DFT results

Crystal	Space group	Theory	Result
NiSe2O5	C2/c	r2SCAN+U+rVV10	electrons per atom (filled shells, Ni 3d) 8.2; band centre from the valence band top (filled shells, Ni 3d) -3.03 eV; electrons per atom (filled shells, Se 4p) 2.1; band centre from the valence band top (filled shells, Se 4p) -5.21 eV; electrons per atom (filled shells, O 2p) 4.9; band centre from the valence band top (filled shells, O 2p) -3.30 eV
Cu3 Li4 O6	Cm	DFT-r2SCAN	electrons per atom (filled shells, Cu 3d) 9.1; band centre from the Fermi level (filled shells, Cu 3d) -3.56 eV; electrons per atom (filled shells, O 2p) 5.2; band centre from the Fermi level (filled shells, O 2p) -3.71 eV
Mo1 Nb6 Ta5	Cmmm	DFT-r2SCAN	electrons per atom (filled shells, Ta 5d) 3.9; band centre from the Fermi level (filled shells, Ta 5d) -1.68 eV; electrons per atom (filled shells, Nb 4d) 4.3; band centre from the Fermi level (filled shells, Nb 4d) -1.77 eV; electrons per atom (filled shells, Mo 4d) 5.3; band centre from the Fermi level (filled shells, Mo 4d) -1.87 eV
IrPdP	P4/nmm	DFT-r2SCAN	electrons per atom (filled shells, Ir 5d) 7.9; band centre from the Fermi level (filled shells, Ir 5d) -4.23 eV; electrons per atom (filled shells, Pd 4d) 9.3; band centre from the Fermi level (filled shells, Pd 4d) -3.14 eV; electrons per atom (filled shells, P 3p) 3.4; band centre from the Fermi level (filled shells, P 3p) -6.22 eV